First-principles data

r2SCAN meta-GGA gives V₅B₂Si (I4/mcm, no. 140) (+2% [110] uniaxial strain) a near-Fermi-level density of states (DOS, window half-width ≈ 0.4 eV) of 0.408 states/eV per atom, a strain energy Es of 5.706 meV per atom and a uniaxial stress (tension positive) of 8.139 GPa.